formula  symmetry  case  functional  remark  ionization energy [eV]  experiment
GaAlNP  No. 160  (11$\bar{2}$0) facet, slab thickness = 5.3 Å  DFT-LDA  -  5.40  -
HfSnO$_4$  No. 14  (001) facet, slab thickness = 10.7 Å  GGA-PBEsol  -  6.73  -
In2CTe  R3m  (11-20) surface, 6.0 Å film  GGA-PBE  -  4.64  -
Sc$_2$Ge$_2$S$_5$  No. 164  2D sheet, 1L nanosheet  DFT-LDA  -  6.01  -
cubic lithium sulphide  -  (111) facet, slab thickness = 16.4 Å  HSE06@PBE  -  5.29  -
NaCl-type cesium iodide  -  (001) facet, slab thickness = 3.8 Å  DFT-LDA  -  5.23  CsI (Pm-3m): ionisation energy 6.4 eV (photoemission threshold)
In$_3$Se$_2$S  No. 8  2D sheet, 2L  PBE+D3(BJ)  -  5.75  -
PtPdSe$_2$S$_2$  No. 7  2D sheet, 1L nanosheet  HSE06@PBE  -  5.97  -
C  -  P substituting for C in a sheet, 3.12% P  PBE0  -  5.11  -
rutile germanium oxide  No. 136  (100) facet, slab thickness = 9.0 Å  GGA-PBE  -  8.34  -
wurtzite magnesium telluride  -  (10$\bar{1}$0) facet, slab thickness = 16.0 Å  WC  -  5.85  -
wurtzite beryllia  No. 186  (10$\bar{1}$0) facet, slab thickness = 14.0 Å  HSE06@PBE  -  8.42  -
In$_2$GaAs$_2$Sb  No. 44  (100) facet, slab thickness = 4.3 Å  HSE03  -  5.33  -
tin(IV) selenide  -  2D sheet  r²SCAN+rVV10  -  6.30  -
hexagonal delafossite copper scandium oxide  -  (11$\bar{2}$0) facet, slab thickness = 6.4 Å  GGA-PBE  -  4.33  -
GeSb2S2Te2  R3m  sheet, 2 layers  DFT-LDA  doubtful  5.17  -